crystal; symmetry; system; functional; result
KSrRhH6; F-43m, #216; (110) facet, 5.4 Å film; LDA; ionization potential 4.9 eV
InAl3B4As8; Cm, #8; point defect Al_As^{0} (site 1 of 8), 48-atom cell; HSE06; density of states within about 0.4 eV of the Fermi level 0.064 states/eV per atom